Simulation summary

r²SCAN run on amorphous In-Ga oxide (In:Ga = 1:5), Ga atom (neighbours O at 1.81, 1.87 and 1.88 Å; H at 1.62 Å; nearest metal Ga at 3.09 Å; 1.62 Å from the defect) at an O vacancy holding two H (charge +2; as one H on metal and a hydroxyl; the missing O was bonded to 1 In and 2 Ga; nearest metals Ga at 1.8 Å, Ga at 1.9 Å, In at 2.5 Å, Ga at 3.2 Å and Ga at 3.6 Å) (remark: such values missed their lab check; a learned potential made the glass) finished: quadrupole coupling C_Q of ⁷¹Ga = 14.5 MHz, field-gradient asymmetry η = 0.87
r²SCAN run on amorphous InGaO_x (In/Ga = 1/2), Ga atom (neighbours O at 1.91, 1.97, 2.04, 2.09 and 2.34 Å; H at 1.65 Å; nearest metal Ga at 3.04 Å; 1.65 Å from the defect) at interstitial H (charge -1; as H on metal; nearest metals Ga at 1.7 Å, Ga at 1.9 Å, In at 3.3 Å, Ga at 3.4 Å and Ga at 3.4 Å) (remark: such values missed their lab check; a learned potential made the glass; usually not the lowest form at this charge) finished: quadrupole coupling C_Q of ⁷¹Ga = -26.9 MHz, field-gradient asymmetry η = 0.45
r²SCAN run on amorphous mixed oxide of indium, gallium and zinc in the atomic proportions 5:1:3, Ga atom (bonded to 4 O; 2.94 Å from the defect) at interstitial H (charge -1; as H on metal; nearest metals In at 1.8 Å, In at 1.9 Å, Zn at 2.8 Å, Ga at 2.9 Å and Zn at 3.2 Å) (remark: such values missed their lab check; a learned potential made the glass; usually not the lowest form at this charge) finished: quadrupole coupling C_Q of ⁷¹Ga = -10.7 MHz, field-gradient asymmetry η = 0.84
LAK on r2SCAN geometries run on amorphous Ga-Zn oxide (Ga:Zn = 2:1), Ga atom (bonded to 4 O; 3.46 Å from the defect) at interstitial H (charge +1; as a hydroxyl; nearest metals Ga at 2.3 Å, Zn at 2.6 Å, Zn at 2.6 Å, Ga at 3.0 Å and Zn at 3.3 Å) (remark: such values missed their lab check; a learned potential made the glass) finished: quadrupole coupling C_Q of ⁷¹Ga = -23.7 MHz
LAK on r2SCAN geometries run on amorphous mixed oxide of indium, gallium and zinc in the atomic proportions 1:2:1, Ga atom (bonded to 4 O; 3.17 Å from the defect) at an O vacancy holding one H (charge -1; as H on metal; the missing O was bonded to 1 In, 1 Ga and 1 Zn; nearest metals Ga at 1.8 Å, Zn at 2.1 Å, In at 2.6 Å, Zn at 3.0 Å and Ga at 3.2 Å) (remark: such values missed their lab check; a learned potential made the glass; it may ionize in a larger cell; metals trap two of the electrons, and in HSE06 such forms are almost never as stable as charge +1) finished: quadrupole coupling C_Q of ⁷¹Ga = -12.6 MHz
HSE06 on r2SCAN geometries run on amorphous InGaO_x (In/Ga = 2/1), Ga atom (bonded to 4 O at 1.79 to 2.01 Å), quenched sample no. 3, free of defects (remark: such values missed their lab check; a learned potential made the glass) finished: quadrupole coupling C_Q of ⁷¹Ga = 29.6 MHz
r²SCAN run on amorphous mixed oxide of indium, gallium and zinc in the atomic proportions 2:3:1, Ga atom (bonded to 4 O; 3.79 Å from the defect) at interstitial H (charge -1; as a hydroxyl; nearest metals Ga at 2.5 Å, In at 2.7 Å, In at 2.8 Å, In at 3.0 Å and Ga at 3.0 Å) (remark: such values missed their lab check; a learned potential made the glass; it may ionize in a larger cell; metals trap two of the electrons, and in HSE06 such forms are almost never as stable as charge +1) finished: quadrupole coupling C_Q of ⁷¹Ga = 26.4 MHz, field-gradient asymmetry η = 0.80
HSE06 on r2SCAN geometries run on amorphous In-Ga-Zn oxide (In:Ga:Zn = 3:1:1), Ga atom (bonded to 5 O at 1.89 to 2.17 Å), defect-free, quenched sample 6 (remark: such values missed their lab check; a learned potential made the glass) finished: quadrupole coupling C_Q of ⁷¹Ga = 16.1 MHz
LAK on r2SCAN geometries run on amorphous mixed oxide of indium, gallium and zinc in the atomic proportions 1:4:1, Ga atom (bonded to 4 O; 3.71 Å from the defect) at an O vacancy holding two H (charge +2; as one H on metal and a hydroxyl; the missing O was bonded to 2 Ga and 1 Zn; nearest metals Ga at 1.9 Å, Ga at 2.2 Å, Zn at 2.6 Å, Ga at 3.0 Å and Ga at 3.6 Å) (remark: such values missed their lab check; a learned potential made the glass; the sign means little, as η is near 1) finished: quadrupole coupling C_Q of ⁷¹Ga = 17.3 MHz
HSE06 on r2SCAN geometries run on amorphous Ga2O3, Ga atom (bonded to 5 O at 1.90 to 2.19 Å), quenched sample no. 7, free of defects (remark: such values missed their lab check; a learned potential made the glass) finished: quadrupole coupling C_Q of ⁷¹Ga = 5.1 MHz
HSE06 on r2SCAN geometries run on amorphous GaZnO_x (Ga/Zn = 5/1), Ga atom (neighbours O at 1.88, 1.95, 2.03 and 2.11 Å; H at 1.55 Å; nearest metal Ga at 3.03 Å; 1.55 Å from the defect) at interstitial H (charge -1; as H on metal; nearest metals Ga at 1.6 Å, Ga at 2.7 Å, Ga at 3.2 Å, Ga at 3.2 Å and Zn at 3.4 Å) (remark: such values missed their lab check; a learned potential made the glass; usually not the lowest form at this charge; includes a lasting rearrangement of the glass) finished: quadrupole coupling C_Q of ⁷¹Ga = -22.4 MHz, field-gradient asymmetry η = 0.70
HSE06 on r2SCAN geometries run on amorphous GaZnO_x (Ga/Zn = 1/2), Ga atom (bonded to 4 O; 3.71 Å from the defect) at interstitial H (charge -1; as H on metal; nearest metals Zn at 1.7 Å, Ga at 1.7 Å, Ga at 2.7 Å, Zn at 2.8 Å and Zn at 3.1 Å) (remark: such values missed their lab check; a learned potential made the glass; usually not the lowest form at this charge) finished: quadrupole coupling C_Q of ⁷¹Ga = 14.2 MHz
LAK on r2SCAN geometries run on amorphous mixed oxide of indium, gallium and zinc in the atomic proportions 2:1:2, Ga atom (bonded to 4 O; 3.50 Å from the defect) at interstitial H (charge -1; as a hydroxyl; nearest metals Zn at 2.3 Å, Zn at 2.4 Å, In at 2.4 Å, Zn at 2.5 Å and Ga at 3.3 Å) (remark: such values missed their lab check; a learned potential made the glass; it may ionize in a larger cell; metals trap two of the electrons, and in HSE06 such forms are almost never as stable as charge +1) finished: quadrupole coupling C_Q of ⁷¹Ga = -11.2 MHz
HSE06 on r2SCAN geometries run on amorphous mixed oxide of indium, gallium and zinc in the atomic proportions 3:2:1, Ga atom (bonded to 4 O; 2.67 Å from the defect) at an O vacancy (charge +2; the missing O was bonded to 1 In and 2 Ga; nearest metals In at 1.9 Å, Ga at 2.2 Å, Ga at 2.7 Å, Ga at 3.4 Å and Ga at 3.5 Å) (remark: such values missed their lab check; a learned potential made the glass; includes a lasting rearrangement of the glass; the sign means little, as η is near 1) finished: quadrupole coupling C_Q of ⁷¹Ga = 17.7 MHz
r²SCAN run on amorphous GaZnO_x (Ga/Zn = 1/1), Ga atom (bonded to 4 O; 3.63 Å from the defect) at an O vacancy (charge +2; the missing O was bonded to 1 Ga and 2 Zn; nearest metals Ga at 2.3 Å, Zn at 2.4 Å, Zn at 2.9 Å, Ga at 2.9 Å and Ga at 3.1 Å) (remark: such values missed their lab check; a learned potential made the glass) finished: quadrupole coupling C_Q of ⁷¹Ga = 13.9 MHz, field-gradient asymmetry η = 0.64
HSE06 on r2SCAN geometries run on amorphous GaZnO_x (Ga/Zn = 1/5), Ga atom (bonded to 4 O; 3.24 Å from the defect) at an O vacancy (charge +2; the missing O was bonded to 4 Zn; nearest metals Zn at 2.1 Å, Zn at 2.4 Å, Zn at 2.6 Å, Zn at 3.0 Å and Ga at 3.2 Å) (remark: such values missed their lab check; a learned potential made the glass; includes a lasting rearrangement of the glass) finished: quadrupole coupling C_Q of ⁷¹Ga = -20.1 MHz
HSE06 on r2SCAN geometries run on amorphous mixed oxide of indium, gallium and zinc in the atomic proportions 1:3:6, Ga atom (bonded to 4 O; 3.76 Å from the defect) at interstitial H (charge +1; as a hydroxyl; nearest metals Zn at 2.5 Å, Ga at 2.7 Å, In at 2.8 Å, Zn at 3.0 Å and Zn at 3.1 Å) (remark: such values missed their lab check; a learned potential made the glass) finished: quadrupole coupling C_Q of ⁷¹Ga = -12.6 MHz
r²SCAN run on amorphous InGaO_x (In/Ga = 1/1), Ga atom (bonded to 4 O; 3.17 Å from the defect) at an O vacancy (charge +2; the missing O was bonded to 2 In and 2 Ga; nearest metals Ga at 2.0 Å, Ga at 2.1 Å, In at 2.4 Å, In at 2.5 Å and Ga at 3.2 Å) (remark: such values missed their lab check; a learned potential made the glass) finished: quadrupole coupling C_Q of ⁷¹Ga = 12.6 MHz, field-gradient asymmetry η = 0.53
r²SCAN run on amorphous mixed oxide of indium, gallium and zinc in the atomic proportions 1:3:2, Ga atom (bonded to 5 O; 3.72 Å from the defect) at an O vacancy (charge 0; the missing O was bonded to 2 Ga and 2 Zn; nearest metals Zn at 1.5 Å, Ga at 1.5 Å, Zn at 2.3 Å, Ga at 2.3 Å and Ga at 3.5 Å) (remark: such values missed their lab check; a learned potential made the glass) finished: quadrupole coupling C_Q of ⁷¹Ga = -16.5 MHz, field-gradient asymmetry η = 0.18